Computed values

a-HfO2/a-In2O3 interface with a nearby oxygen vacancy, 0.5 Å into the amorphous In2O3 from interface 2, at a site bonded to 1 Hf + 2 In | DFT-r2SCAN (remark: one site in one model; one charge is only metastable; the glass itself may hold the carrier; the same calculation in HSE06 missed its lab check) | (+1/0) charge transition level above the a-In2O3 VBM 1.67 eV